Computed values

## amorphous InGaZnO4 of low density (5.24 g/cm³), O atom (bonded to 1 In and 2 Ga at 1.86 to 2.25 Å), defect-free, quenched sample 6
HSE06 on r²SCAN geometries results
remark: such values missed their lab check; a learned potential made the glass
quadrupole coupling C_Q of ¹⁷O: 5.91 MHz